Simulation summary

## Ir₃Ni₂Co₃ (No. 12)
r2SCAN results
electric field gradient asymmetry η at the nickel nucleus: 0.04

## Bi₂In₈Ir (No. 2)
r2SCAN results
V_zz(Ir): 5.15 ×10²¹ V/m²
electric field gradient asymmetry η at the iridium nucleus: 0.31
abs(C_Q) for Ir: 102 MHz
highest-frequency Ir NQR line: 51.6 MHz

## Hf₃O₃N₂ (No. 8), Nb incorporated on the Hf sublattice, site at 0.05 0 0.68, multiplicity 2, Wyckoff letter a
r2SCAN with HSE06 band edges results
(+/0) charge transition level above the VBM: 3.17 eV
(+/0) charge transition level below the CBM: 1.25 eV
(0/-) charge transition level above the VBM: 3.49 eV
(0/-) charge transition level below the CBM: 0.94 eV
(-/3-) charge transition level above the VBM: 3.97 eV
(-/3-) charge transition level below the CBM: 0.46 eV

## LiKSi₂O₅ (No. 4)
r2SCAN results
remark: signs depend on the cell's orientation
r22 Pockels coefficient: -0.30 pm/V

## RhNi₂Co₂ (No. 12)
r2SCAN with spin–orbit coupling results
Rh orbital moment for magnetization along the b axis: 0.059 μB
Co orbital moment for magnetization along [1 0 0.94]: 0.087 μB
Ni orbital moment for magnetization along [1 0 0.94]: 0.051 μB
Rh orbital moment for magnetization along [1 0 0.94]: 0.056 μB

## NbPd9Au2 (P4/mmm), 197Au Mössbauer spectrum
r2SCAN results
Au quadrupole splitting: 0.27 mm/s
V_zz(Au): 2.54 ×10²¹ V/m²
electric field gradient asymmetry η at the gold nucleus: 0.00

## Zn₆Au₂Cu (No. 12)
r2SCAN results
V_zz(Au): 3.31 ×10²¹ V/m²
electric field gradient asymmetry η at the gold nucleus: 0.28

## Zn₂Co₂Cr (No. 139)
r2SCAN with spin–orbit coupling results
Cr orbital moment for magnetization along the c axis: 0.003 μB
orbital moment of Cr for a-axis magnetisation: -0.003 μB

## α-cristobalite GeO₂ (No. 92)
r2SCAN results
polaronic hole mass: 11 m0

## Co₂Sr₃O₄Cl₂ (No. 139)
r2SCAN+U results
C_v(50 K): 53 J/(mol K)
C_v(100 K): 139 J/(mol K)
C_v(200 K): 214 J/(mol K)
C_v(298 K): 242 J/(mol K)
C_v(600 K): 265 J/(mol K)
C_v(1000 K): 271 J/(mol K)

## MnNiPdPt (Pmmm)
r2SCAN results
electric field gradient asymmetry η at the palladium nucleus: 0.25

## ScLiO₂ (No. 141), N incorporated on the O sublattice, at the allowed chemical potentials that minimize its formation energy
r2SCAN with HSE06 band edges results
formation energy at the VBM for charge state +2: -0.48 eV

## CrCaKCl₆ (No. 163)
r2SCAN with spin–orbit coupling results
Cr orbital moment for magnetization along the c axis: -0.017 μB
orbital moment μ_L of Cr with magnetisation parallel to [1 1̄ 0]: -0.017 μB

## Bi₂Sr₂Ba (No. 164)
r2SCAN+rVV10 and r2SCAN results
polaronic hole mass: 0.90 m0

## cubic CrAgCs₂Cl₆
r2SCAN+U+rVV10 results
paramagnetic Curie temperature θ_p: -32 K

## MnCuTeSe (No. 160)
r2SCAN with spin–orbit coupling results
Mn orbital moment for magnetization along the b axis: 0.019 μB
Te orbital moment for magnetization along the b axis: 0.028 μB
Cu orbital moment for magnetization along [1 0.50 0.95]: 0.003 μB
Mn orbital moment for magnetization along [1 0.50 0.95]: 0.014 μB
Te orbital moment for magnetization along [1 0.50 0.95]: 0.015 μB